Computed values

## glassy InGaZnO₄, In atom (neighbours O at 2.04, 2.09, 2.09 and 2.60 Å; nearest metal Ga at 3.20 Å; 1.72 Å from the defect) at an O vacancy (charge +1; the missing O was bonded to 2 In and 1 Ga; nearest metals In at 1.7 Å, Ga at 1.9 Å, In at 2.3 Å, Ga at 3.7 Å and Ga at 3.7 Å)
LAK on r2SCAN geometries results
remark: a learned potential made the glass; this form is never the stable one in HSE06
integrated s spin density within the atom's PAW sphere: 0.033 electrons
on-site p spin magnetisation within the PAW radius: 0.057 electrons
d-projected spin population within the atomic PAW sphere: 0.011 electrons